DFT results

## orthorhombic BeCdO2 (Pmn2_1)
MACE-MPA-0 (machine-learned potential) results
modulus of rigidity (Hill average): 63.56 GPa
Hill Young's modulus EH: 164.7 GPa

## CuPt-type In0.5Ga0.5P
DFT-r2SCAN results
unit-cell edge length a: 4.013 angstrom
lattice parameter c: 19.75 angstrom
ρ: 4.458 g/cm^3
mean nearest-neighbour distance: 2.409 angstrom
shortest interatomic distance: 2.353 angstrom

## monoclinic ordered GaSe0.75S0.25 (Cm)
MACE-MPA-0+D3(BJ) (machine-learned potential) results
V/N: 23.9 Å3/atom

## cobalt chloride (CoCl2), 2D sheet
DFT-PBE results
unit-cell edge length a: 3.551 angstrom
distance between the outermost atomic planes: 2.649 angstrom

## Ag2MgGeTeS3 (Cc)
PET-MAD-S 1.6+D3(BJ) (machine-learned potential) results
modulus of rigidity (Hill average): 16.09 GPa
Hill Young's modulus EH: 43.38 GPa
maximum zone-centre vibrational frequency of the computational cell: 390.0 cm-1
mixing energy relative to Ag2MgGeS4 and Ag2MgGeTe4 in the Ama2 structure: 15.30 meV atom⁻¹

## trigonal B2NP (P3m1), neutral phosphorus antisite on the boron site (P_B) (4-fold site), 36-atom cell
PBE+D2 results
net spin magnetic moment per cell: 0.004 Bohr magnetons
highest spin magnetic moment among all atomic sites: 0.001 Bohr magnetons

## baddeleyite (zirconia), (100) facet, 10.1 Å film
rigid-ion Morse (force field) results
surface formation energy: 2.67 J/m²
experiment: ZrO2 (monoclinic, P21/c): mean surface energy = 3.4 J/m² (surface enthalpy, anhydrous surface, averaged over facets, calorimetry on nanoparticles)

## monoclinic ordered Hf0.5Zr0.5Cl4 (P2)
DFT-PBE results
remark: doubtful
me*: 7.58 m0

## Al4PAs2Sb (R3m)
DFT-HSE06 results
computed largest energy gap near the Fermi level: 1.112 eV
computed energy separation between the highest filled and lowest empty states: 1.112 eV

## beta-Nb2N (P-31m)
SCAN results
average DOS within approximately ±0.4 eV of the Fermi level: 0.385 states/eV per atom

## orthorhombic Ge5C (Imm2), (100) facet, 7.6 Å film
PET-OMat-S (machine-learned potential) results
surface formation energy: 0.83 J/m²

## orthorhombic InGa2As3 (Imm2)
MS2 results
computed minimum direct energy gap: 0.641 eV

## trigonal B2AlAsSb2 (P3m1), (11-20) facet, 5.7 Å film
DFT-PBE results
remark: doubtful: it includes the strain energy of another functional's geometry
surface formation energy: 0.88 J/m²

## orthorhombic Fe3Co2Ni (Cmmm), neutral cobalt vacancy (V_Co), 24-atom cell
DFT-PBE results
average DOS within approximately ±0.4 eV of the Fermi level: 0.919 states/eV per atom
spin polarization near EF: -65.90 %
net spin magnetic moment per cell: 47.57 Bohr magnetons
highest spin magnetic moment among all atomic sites: 2.787 Bohr magnetons

## trigonal TaMoSSe3 (P3m1), neutral molybdenum vacancy (V_Mo), 24-atom cell
DFT-PBE results
average DOS within approximately ±0.4 eV of the Fermi level: 0.677 states/eV per atom

## tetragonal Ni2Cu2N (P4/mmm)
DFT-PBEsol results
unit-cell edge length a: 3.770 angstrom
lattice parameter c: 3.641 angstrom

## delafossite CuInO2 (R-3m), (10-10) surface, 3.9 Å film
DFT-PBE results
remark: doubtful
shortest interatomic distance: 1.744 angstrom

## rhombohedral PbCdTe2 (R-3m), (11-20) facet, 6.6 Å film
DFT (LDA) results
average DOS within approximately ±0.2 eV of the Fermi level: 0.291 states/eV per atom

## Hf2ZrSTe4Se (Cm)
r2SCAN+D3(BJ) results
mean interatomic distance between selenium and its 3 nearest neighbouring atoms: 2.667 angstrom
mean interatomic distance between tellurium and its 3 nearest neighbouring atoms: 2.888 angstrom

## monoclinic La7RuPdTe2 (Cm), neutral lanthanum vacancy (V_La) (site 7 of 7), 33-atom cell, from the pure elements
DFT (LDA) results
defect formation energy: 2.05 eV

## ZrTiSe4 (P2/m), neutral Zr-on-Ti antisite, 24-atom cell, from the pure elements
PBE+D3(BJ) results
defect formation energy: -0.67 eV

## orthorhombic ordered GeS0.5Se0.5 (Pmc2_1), 2D sheet, 4 layers
rev-vdW-DF2 results
energy of cleavage: 0.52 J/m²

## monoclinic ordered W0.5Mo0.5Si2 (P2), substitutional tantalum impurity at the tungsten site (Ta_W) (site 2 of 3), 1 in 6
DFT-PBE results
substitution energy: -0.57 eV

## tetragonal Sr2ZrTiO6 (I4/m), substitutional fluorine impurity at the oxygen site (F_O) (4-fold site), 16.7% F
mBJ results
net spin magnetic moment per cell: 1 Bohr magnetons
highest spin magnetic moment among all atomic sites: 0.750 Bohr magnetons